First-principles data

Fm-3m Pt(111) on Fm-3m Na2Se(110), fit 3 by r²SCAN+rVV10 with HSE06 band edges (remark: this method failed a lab check: a barrier's change between two metals on one substrate) -> Ec − EF at the interface 0.874 eV, EF − Ev at the interface 2.07 eV
CaO (100) contacted by Cd (10-11) by r²SCAN+rVV10 with HSE06 band edges (remark: this method failed a lab check: a barrier's change between two metals on one substrate) -> Ec − EF at the interface 2.11 eV, EF − Ev at the interface 3.20 eV
Tl(0001) on Na2O(111) (antifluorite structure) by r²SCAN+rVV10 with HSE06 band edges -> Ec − EF at the interface 1.61 eV
Fm-3m CoSi2(111) on I-42d AgGaS2(110) by r²SCAN+rVV10 with HSE06 band edges (remark: this method failed a lab check: a barrier's change between two metals on one substrate) -> Ec − EF at the interface 0.428 eV, EF − Ev at the interface 1.84 eV